* pyrite-type PtBi2 (Pa-3): r2SCAN+rVV10 EFG tensor eigenvalue Vzz for Bi 8.73 ×10²¹ V/m², quadrupole asymmetry parameter for bismuth 0.00, modulus of the bismuth nuclear quadrupole coupling e²Qq/h 89.1 MHz, highest NQR transition frequency for Bi 14.8 MHz
* orthorhombic Sr2SeBr2F (Ibam): r2SCAN+rVV10 shortest Sr–F bond length 2.52 Å, shortest Se–Se distance 2.84 Å, shortest Sr–Br bond length 3.05 Å
* monoclinic KGd(SO4)2·H2O (P21/c): hybrid DFT (HSE06) theoretical VBM–CBM gap 7.45 eV
* tetragonal scandium cobalt nickel boride (ScCo2NiB) (P4/mmm): DFT (r2SCAN) mean Bader atomic volume of scandium 10.1 Å3, mean Bader atomic volume of cobalt 13.3 Å3, mean Bader atomic volume of nickel 13.4 Å3, mean Bader atomic volume of boron 7.8 Å3